According to RPBE-D3//r2SCAN+rVV10, HBr adsorbed on α-cristobalite SiO2(101) with 4.9 F per nm² (coverage 0.61 per nm², intact) (remark: not checked against measurements) has an adsorption energy E_ads (negative = exothermic) of -0.22 eV.